Calculated properties

Within PBEsol on r2SCAN geometries, a lattice N atom given an initial recoil energy in gallium mononitride (GaN) [P63mc] (wurtzite structure, bonded to 4 Ga, 192-atom cell at 0 K, kicked along [-0.37 1 -0.63 0.32], 20° from pointing at a bonded neighbour, on a line that passes 0.7 Å from the Ga atom 1.8 Å ahead, one trajectory after a recoil of 29.7 eV) (remark: not checked against measurements; may depend on the k-points and the cell's size) is found to have a maximum potential energy along the trajectory relative to the perfect crystal of 21.56 eV.
A lattice Al atom given an initial recoil energy in aluminium arsenide (AlAs) [F-43m] (bonded to 4 As, 144-atom cell at 0 K, kicked about 3° off [110], 38° from pointing at a bonded neighbour, on a line that passes 0.2 Å from the Al atom 4.0 Å ahead, one trajectory after a recoil of 11.9 eV) was studied in r2SCAN molecular dynamics, where its E_pot(t = 3.67 fs) − E_pot(perfect crystal) equals 0.57 eV, its E_pot(t = 4.92 fs) − E_pot(perfect crystal) equals 1.01 eV, its E_pot(t = 7.51 fs) − E_pot(perfect crystal) equals 2.26 eV, its E_pot(t = 11.77 fs) − E_pot(perfect crystal) equals 4.32 eV, its E_pot(t = 16.6 fs) − E_pot(perfect crystal) equals 4.40 eV and its E_pot(t = 24.85 fs) − E_pot(perfect crystal) equals 3.70 eV.
A lattice S atom given an initial recoil energy in tungsten(IV) sulfide (WS2) (2H polytype, bonded to 3 W, 150-atom cell at 0 K, at r2SCAN+rVV10's lattice, kicked about 3° off [000-1], 128° from pointing at a bonded neighbour, on a line that passes 0.2 Å from the W atom 4.7 Å ahead, one trajectory after a recoil of 9.09 eV) was studied in r2SCAN molecular dynamics, where its E_pot(t = 445.59 fs) − E_pot(perfect crystal) equals 7.28 eV and its E_pot(t = 663.22 fs) − E_pot(perfect crystal) equals 7.59 eV.
A lattice O atom given an initial recoil energy in silicon(IV) oxide (SiO2) (α-quartz structure, bonded to 2 Si, 180-atom cell at 0 K, kicked about 3° off [10-10], 28° from pointing at a bonded neighbour, on a line that passes 0.8 Å from the Si atom 1.4 Å ahead, one trajectory after a recoil of 35.7 eV) was studied in DFT (r2SCAN) (remark: not checked against measurements), where its maximum potential energy along the trajectory relative to the perfect crystal equals 25.64 eV.
Within r2SCAN molecular dynamics, a recoiling Sb atom in Sb2Te3 (tetradymite structure, bonded to 6 Te, 140-atom cell at 0 K, at r2SCAN+rVV10's lattice, kicked about 3° off [11-20], 43° from pointing at a bonded neighbour, on a line that passes 0.2 Å from the Sb atom 4.3 Å ahead, one trajectory after a recoil of 7.57 eV) is found to have an E_pot(t = 79.7 fs) − E_pot(perfect crystal) of 3.30 eV, an E_pot(t = 115.28 fs) − E_pot(perfect crystal) of 4.85 eV, an E_pot(t = 175.28 fs) − E_pot(perfect crystal) of 4.76 eV, an E_pot(t = 257.78 fs) − E_pot(perfect crystal) of 5.75 eV, an E_pot(t = 385.28 fs) − E_pot(perfect crystal) of 4.53 eV and an E_pot(t = 572.78 fs) − E_pot(perfect crystal) of 4.33 eV.
A lattice F atom given an initial recoil energy in aluminium trifluoride (AlF3) (α-AlF3 structure, bonded to 2 Al, 176-atom cell at 0 K, kicked along [-0.58 -0.37 0.94 1], 82° from pointing at a bonded neighbour, on a line that passes 0.9 Å from the F atom 2.8 Å ahead, one trajectory after a recoil of 18.8 eV) was studied in RPBE on r2SCAN geometries (remark: not checked against measurements), where its maximum potential energy along the trajectory relative to the perfect crystal equals 12.65 eV.
Within r2SCAN molecular dynamics, a lattice W atom given an initial recoil energy in tungsten(IV) selenide (WSe2) (2H polytype, bonded to 6 Se, 150-atom cell at 0 K, at r2SCAN+rVV10's lattice, kicked about 3° off [10-10], 65° from pointing at a bonded neighbour, on a line that passes 1.5 Å from the W atom 2.9 Å ahead, one trajectory after a recoil of 29.7 eV) is found to have an E_pot(t = 9.12 fs) − E_pot(perfect crystal) of 2.27 eV, an E_pot(t = 13.35 fs) − E_pot(perfect crystal) of 4.19 eV, an E_pot(t = 20.03 fs) − E_pot(perfect crystal) of 6.85 eV, an E_pot(t = 29.56 fs) − E_pot(perfect crystal) of 9.76 eV, an E_pot(t = 44.22 fs) − E_pot(perfect crystal) of 14.43 eV and an E_pot(t = 65.75 fs) − E_pot(perfect crystal) of 14.89 eV.
A recoiling N atom in BN (hexagonal BN structure, bonded to 3 B, 192-atom cell at 0 K, at r2SCAN+rVV10's lattice, kicked about 3° off [11-20], 33° from pointing at a bonded neighbour, on a line that passes 0.1 Å from the N atom 2.5 Å ahead, one trajectory after a recoil of 32.6 eV) was studied in r2SCAN molecular dynamics, where its E_pot(t = 26.96 fs) − E_pot(perfect crystal) equals 23.99 eV, its E_pot(t = 39.43 fs) − E_pot(perfect crystal) equals 22.60 eV, its E_pot(t = 58.53 fs) − E_pot(perfect crystal) equals 20.29 eV, its E_pot(t = 87.07 fs) − E_pot(perfect crystal) equals 19.05 eV, its E_pot(t = 130.94 fs) − E_pot(perfect crystal) equals 17.65 eV and its E_pot(t = 195.63 fs) − E_pot(perfect crystal) equals 15.13 eV.
A lattice P atom given an initial recoil energy in gallium monophosphide (GaP) [F-43m] (bonded to 4 Ga, 144-atom cell at 0 K, kicked along [0.75 0.4 1], 54° from pointing at a bonded neighbour, on a line that passes 1.3 Å from the P atom 3.6 Å ahead, one trajectory after a recoil of 14.3 eV) was studied in DFT (r2SCAN) (remark: not checked against measurements), where its maximum potential energy along the trajectory relative to the perfect crystal equals 12.18 eV.
A recoiling Si atom in Si2N2O (sinoite structure, axes c < b < a, bonded to 3 N and 1 O, 200-atom cell at 0 K, kicked along [-0.32 1 -0.84], 36° from pointing at a bonded neighbour, on a line that passes 1.0 Å from the O atom 3.6 Å ahead, one trajectory after a recoil of 61.6 eV) was studied in HSE06 on r2SCAN geometries (remark: not checked against measurements), where its maximum potential energy along the trajectory relative to the perfect crystal equals 47.01 eV.
Within DFT (r2SCAN), a recoiling S atom in MoS2 (2H polytype, bonded to 3 Mo, 150-atom cell at 0 K, at r2SCAN+rVV10's lattice, kicked about 3° off the line of one of its bonds, away from that neighbour, 98° from pointing at a bonded neighbour, 133° from the c axis, on a line that passes 0.2 Å from the S atom 4.8 Å ahead, one trajectory after a recoil of 9.09 eV) (remark: not checked against measurements) is found to have a maximum potential energy along the trajectory relative to the perfect crystal of 8.50 eV.
A lattice Ga atom given an initial recoil energy in gallium(III) antimonide (GaSb) [F-43m] (bonded to 4 Sb, 144-atom cell at 0 K, kicked along [-1 1 0.2], 43° from pointing at a bonded neighbour, on a line that passes 0.6 Å from the Ga atom 4.3 Å ahead, one trajectory after a recoil of 7.57 eV) was studied in r2SCAN molecular dynamics, where its E_pot(t = 5.19 fs) − E_pot(perfect crystal) equals 0.21 eV, its E_pot(t = 7.68 fs) − E_pot(perfect crystal) equals 0.44 eV, its E_pot(t = 12.8 fs) − E_pot(perfect crystal) equals 1.11 eV, its E_pot(t = 18.22 fs) − E_pot(perfect crystal) equals 1.92 eV, its E_pot(t = 27.2 fs) − E_pot(perfect crystal) equals 2.64 eV and its E_pot(t = 40.33 fs) − E_pot(perfect crystal) equals 2.40 eV.
A recoiling Hf atom in HfO2 (monoclinic baddeleyite structure, axes a < b < c, β = 99°, bonded to 7 O, 192-atom cell at 0 K, kicked about 3° off [010], 38° from pointing at a bonded neighbour, on a line that passes 1.3 Å from the O atom 1.6 Å ahead, one trajectory after a recoil of 42.8 eV) was studied in r2SCAN molecular dynamics, where its E_pot(t = 92.12 fs) − E_pot(perfect crystal) equals 26.51 eV, its E_pot(t = 137.05 fs) − E_pot(perfect crystal) equals 28.52 eV, its E_pot(t = 207.14 fs) − E_pot(perfect crystal) equals 26.75 eV, its E_pot(t = 311.03 fs) − E_pot(perfect crystal) equals 23.86 eV and its E_pot(t = 465.94 fs) − E_pot(perfect crystal) equals 21.41 eV.
A lattice O atom given an initial recoil energy in indium gallium zinc oxide (InGaZnO4) (layered, Ga/Zn-ordered structure, axes b < a < c, bonded to 2 Ga and 2 Zn, 182-atom cell at 0 K, kicked along [0.08 1 0.03], 40° from pointing at a bonded neighbour, on a line that passes 0.6 Å from the O atom 3.2 Å ahead, one trajectory after a recoil of 17.2 eV) was studied in PBEsol on r2SCAN geometries (remark: not checked against measurements; may be off, as a trajectory didn't conserve energy well; may depend on the k-points and the cell's size), where its maximum potential energy along the trajectory relative to the perfect crystal equals 11.51 eV.